Simulation summary

| Compound | Space group | System | Theory | Greatest distance moved by any host atom [Å] |
|---|---|---|---|---|
| monoclinic Zr2Sn2S7Se | Pm, No. 6 | Zr_i⁰ defect, 24-atom host supercell | r²SCAN+D3(BJ) | 0.354 |
| Ba4Au2AsP | P2/m | neutral Cu interstitial, 32-atom cell | r2SCAN meta-GGA | 0.370 |
| orthorhombic CaZn | Cmcm, No. 63 | C_i⁰ defect, 24-atom host supercell | r2SCAN meta-GGA | 0.388 |
| AlB2-type UB2 | - | O_i⁰ defect, 36-atom host supercell | r2SCAN meta-GGA | 0.247 |
| LaPtSb | P63mc | neutral La interstitial, 24-atom cell | DFT (PBEsol) | 0.728 |
| rhombohedral PtCu6 | R-3m, No. 166 | V_Pt⁰ defect, 28-atom host supercell | r2SCAN meta-GGA | 0.209 |
| monoclinic ScZrCoGe2 | C2/m, No. 12 | Zr_i⁰ defect, 30-atom host supercell | r2SCAN meta-GGA | 0.591 |
| rhombohedral Ba3SrPt3 | R-3, No. 148 | Sr_i⁰ defect, 28-atom host supercell | r2SCAN meta-GGA | 0.380 |
| triclinic Rh2CuAgAl8 | P-1, No. 2 | O_i⁰ defect, 24-atom host supercell | r2SCAN meta-GGA | 0.378 |
| cubic TmFe4Cu3O12 | Im-3, No. 204 | H_i⁰ defect, 40-atom host supercell | DFT (PBEsol) | 0.159 |
| Mn2Co3Ni3 | P4mm | neutral N interstitial, 32-atom cell | r2SCAN meta-GGA | 0.120 |
| orthorhombic YScIn2N4 | Cmmm, No. 65 | O_i⁰ defect, 32-atom host supercell | r2SCAN meta-GGA | 0.646 |